The point defect O(Br) in BiCdS2Br [C2/m, #12] was studied in DFT-HSE06, where its ε(+3/+1) − Ev equals 0.83 eV, its Ec − ε(+3/+1) equals 1.75 eV, its ε(+1/-1) − Ev equals 1.11 eV and its Ec − ε(+1/-1) equals 1.47 eV. A (001)-oriented surface of Au3In [Pmmn, #59] (outermost layer 2 Au, subsurface AuIn) was studied in DFT-r2SCAN, where its workfunction equals 4.90 eV. Within DD-RSH-CAM, the point defect V(O) in baddeleyite-type hafnium dioxide (site 4e at 0.43 0.17 0.66) (remark: further charges may be stable) is found to have an emission linewidth at 300 K for hole capture by the +1 charge state of 0.68 eV. The point defect V(S) in AgBiP2S6 [P-1, #2] (site 2i at 0.18 0.82 0.08) was studied in DFT-HSE06, where its ε(+2/0) − Ev equals 0.48 eV, its Ec − ε(+2/0) equals 1.43 eV, its ε(0/-2) − Ev equals 1.60 eV and its Ec − ε(0/-2) equals 0.31 eV. Within r2SCAN+rVV10 with HSE06 band edges, the point defect Al(Ti) in Ba2TiS4 [Pnma, #62] (remark: further charges may be stable) is found to have an ε(+1/-1) − Ev of 0.80 eV and an Ec − ε(+1/-1) of 2.15 eV. Within DFT-HSE06, the F(O)–Ga(Hf) center in ordered Hf0.5Zr0.5O2 [Pc, #7] (an ordered alloy) is found to have a binding energy Eb (positive if bound) for (F(O)–Ga(Hf))^{+1} formed from F(O)^{+1} + Ga(Hf)^{0} of 0.26 eV and a binding energy Eb (positive if bound) for (F(O)–Ga(Hf))^{0} formed from F(O)^{+1} + Ga(Hf)^{-1} of 0.47 eV. A (0001)-oriented surface of MgSb4Te7 [P-3m1, #164] (outermost layer Te, subsurface Sb, Te and Sb, from the bulk band edges) was studied in DFT-HSE06, where its EA equals 4.15 eV. The point defect V(Bi) in LaMg3Bi3 [R-3, #148] was studied in r2SCAN+rVV10 with HSE06 band edges, where its ε(+1/0) − Ev equals 0.72 eV and its Ec − ε(+1/0) equals 0.33 eV. A (001)-oriented surface of monoclinic praseodymium aluminum borate (outermost layer O, subsurface O and Al and, on the other side, outermost layer O, subsurface O and B) was studied in DFT-r2SCAN, where its mean surface energy γ equals 1.00 J/m^2, its energy of filled surface states above the top of the valence band equals 0.89 eV and its mean surface stress (fxx + fyy)/2 (tension positive) equals 3.0 N/m. A (10-11)-oriented surface of Ca2Pd3In [R-3m, #166] (outermost layer a half-occupied layer of Pd, subsurface Ca) was studied in DFT-r2SCAN, where its workfunction equals 2.90 eV. Within DFT-HSE06, the point defect F(S) in tetragonal palladium(II) sulfide is found to have an ε(+1/0) − Ev of 0.83 eV and an Ec − ε(+1/0) of 0.02 eV. The point defect Mg(Li) in Li3NbO4 (lithium orthoniobate) [P2/c, #13] (site 2e at 0 0.63 0.25) was studied in DFT-HSE06 (remark: further charges may be stable), where its ε(+1/-1) − Ev equals 4.50 eV and its Ec − ε(+1/-1) equals 0.98 eV. The point defect Fe(Ga) in SrGaAlS4 [P4/nbm, #125] was studied in r2SCAN with HSE06 band edges, where its zero-phonon line for hole capture in charge state -1 equals 2.45 eV, its lattice reorganization energy λ (h⁺ capture, initial q = -1) equals 0.44 eV, its avg. phonon energy (h⁺ capture at q = -1) equals 38 meV, its Huang–Rhys factor (lower bound) for hole capture in the -1 charge state equals 11.6, its classical barrier for nonradiative hole capture in charge state -1 equals 2.28 eV and its peak photon energy emitted if hole capture by the -1 charge state is radiative equals 2.01 eV. Within r2SCAN with HSE06 band edges, the point defect Si(B) in Ca2SiB2O7 [P-421m, #113] (in the growth that favours it most) is found to have a defect formation energy E^f for a mid-gap Fermi level of 0.57 eV. Within DFT-HSE06, the B(Si)–H(i) center in beta-silicon nitride is found to have an ε(0/-2) − Ev of 4.12 eV and an Ec − ε(0/-2) of 1.66 eV. Within r2SCAN with HSE06 band edges, the point defect V(Ac) in AcSF [P4/nmm, #129] (in the growth that favours it most) (remark: further charges may be stable) is found to have a formation energy in the +1 charge state with the Fermi level at the valence band maximum of 1.55 eV, a formation energy in the 0 charge state with the Fermi level at the valence band maximum of 3.38 eV, a formation energy in the -1 charge state with the Fermi level at the valence band maximum of 4.18 eV, a formation energy in the -2 charge state with the Fermi level at the valence band maximum of 5.57 eV and a formation energy in the -3 charge state with the Fermi level at the valence band maximum of 7.00 eV. Within r2SCAN with HSE06 band edges, the point defect V(Mg) in MgSiP2 (magnesium silicon phosphide) [Pna21, #33] (in the growth that favours it most) (remark: further charges may be stable) is found to have a defect formation energy E^f for a mid-gap Fermi level of 2.04 eV. Within r2SCAN+rVV10, the (010) surface of SnSO4 [P-1] (ending in O over O and Sn, from the bulk band edges) is found to have an EA of 2.22 eV. The point defect V(Ga) in ordered Ga1.75Al0.25O3 [P-1, #2] (site 2i at 0.09 0.09 0.7) was studied in DFT-HSE06, where its ε(-2/-3) − Ev equals 1.82 eV and its Ec − ε(-2/-3) equals 2.56 eV. The point defect V(Mg) in MgGeTeO6 [P-31c, #163] was studied in r2SCAN with HSE06 band edges, where its ε(-1/-2) − Ev equals 1.73 eV and its Ec − ε(-1/-2) equals 3.00 eV. Within DFT-HSE06, a (110)-oriented surface of β-diantimony trioxide (outermost layer Sb, subsurface O, from the bulk band edges) is found to have a valence band maximum below the vacuum level of 5.63 eV. Within r2SCAN+rVV10, a (010)-oriented surface of Ba2YInSe5 [Cmc21, #36] (outermost layer Se, subsurface InSe, from the bulk band edges) is found to have a valence band maximum below the vacuum level of 6.03 eV. The neutral point defect V(Cu) in orthorhombic copper germanate (Cu-rich) was studied in r2SCAN+rVV10, where its defect formation energy without geometry optimisation equals 4.49 eV and its net magnetic moment change Δμ equals 1 μ_B. Within DFT-HSE06, the point defect O(i) in SrBi2O4 [C2/m, #12] is found to have an ε(+2/0) − Ev of 0.72 eV, an Ec − ε(+2/0) of 3.06 eV, an ε(0/-1) − Ev of 2.04 eV, an Ec − ε(0/-1) of 1.74 eV, an ε(-1/-2) − Ev of 2.21 eV and an Ec − ε(-1/-2) of 1.58 eV.